ωB97M-V//r2SCAN+rVV10 gives the reaction Ni* + 2 HCl(g) + CO(g) → Ni vacancy holding 2 H + NiCl2(CO)(g) at a top Ni atom (originally bonded to 5 O) on pristine NiO(100) surface (simulation cell with a 1.38 nm² cross-section parallel to the surface) (remark: not checked against measurements; another spin state is close in energy) an overall reaction energy per atom removed of 0.44 eV.

r²SCAN gives a Ga atom (bonded to 4 O; 3.23 Å from the defect) at an O vacancy (charge +2; the missing O was bonded to 2 Ga and 2 Zn; nearest metals Ga at 2.2 Å, Zn at 2.4 Å, Ga at 2.4 Å, Zn at 2.7 Å and Zn at 2.8 Å) in amorphous gallium zinc oxide with an atomic Ga:Zn ratio of 2:1 (remark: not checked against measurements; a learned potential made the glass; without the cell's charged background, about 0.2 eV higher per unit of positive charge; with the core hole its sign may differ) an initial-state Ga 1s binding-energy shift (relative to its element's mean in the defect-free film) of 0.03 eV and an initial-state Ga 1s binding-energy shift (relative to the same atom without the defect) of 0.35 eV.

PBEsol on rescaled r2SCAN geometries predicts that a freestanding nanowire (growth direction [111], diameter 0.56 nm) of osmium monosilicide (space group Pm3̄m) (10 atoms per unit cell, composition Os₅Si₅) (remark: this method missed its lab check on elements' work functions; partly reconstructed from the ideal cut) has a work function of 4.89 eV.

LAK on r2SCAN geometries predicts that an O atom (bonded to 3 In and 1 Zn; 2.93 Å from the defect) at an O vacancy with one H 2.3 Å away (charge -1; as H on metal; the missing O was bonded to 1 In and 3 Zn; the metals nearest to the vacant site are In at 1.5 Å, Zn at 1.7 Å, Zn at 1.9 Å, Zn at 2.4 Å and Zn at 3.4 Å) in amorphous indium zinc oxide with an atomic In:Zn ratio of 1:1 (remark: such values missed their lab check; a learned potential made the glass; it may ionize in a larger cell; metals trap two of the electrons, and in HSE06 such forms are almost never as stable as charge +1) has a quadrupole coupling C_Q of ¹⁷O of 2.84 MHz.

r2SCAN+rVV10 predicts that the reaction NH2* → NH* + H* (decomposition of an adsorbed fragment; the group's H moves to a surface C atom that is bonded to its site) at the two atoms of one dimer (C-NH2 and bare C) on diamond(001)-2x1, H-covered except at the site (cell cross-section 1.01 nm² parallel to the surface) has a H-C distance at the transition state (a bond that the reaction forms) of 1.42 Å, a N-H distance at the transition state (a bond that the reaction breaks) of 1.32 Å and a lower bound on the transition state's imaginary frequency of 2119 cm-1.

HSE gives a nearest-neighbor Sr_Hf–C_O pair in o-hafnium(IV) oxide (space group Pca2₁) (most stable geometry for each charge state) (remark: the supercell may bias an open shell's anisotropy; a charge isn't stable at this strain; not checked against measurements) a transition level above the valence band top at a hydrostatic volume change of +1.5% (0/-1) of 3.339 eV, a transition level above the valence band top at +2% biaxial strain in the (001) plane (0/-1) of 3.262 eV and a transition level above the valence band top at +1% strain under uniaxial stress along [100] (0/-1) of 3.353 eV.

optB88-vdW//rev-vdW-DF2 predicts that cleavage of hydrogen from surface-bound Ni(C₂H₅)Cl, with Ni(C₂H₄)Cl and H both staying adsorbed, on Ni₂Al₃(101̄1) terminated by aluminum (remark: the same calculation in rev-vdW-DF2 missed its lab check; the barrier may be too low, as DFT didn't follow the whole path) has an activation barrier from the adsorbed reactant of 0.38 eV.

r²SCAN predicts that bismuth at the asymmetric Σ9 (111)/(1̄1̄5)[11̄0] tilt boundary in face-centered cubic copper (Cu substitutional site, 1.0 Å off the boundary plane, 1 solute/1.00 nm²) (remark: this method missed its lab check) has a segregation energy from a substitutional site in bulk Cu (negative if bound) of -0.77 eV.